Calculated properties

r2SCAN run on MgNiRh2B (P4/mmm) finished: ΔE_f = -0.40 eV per atom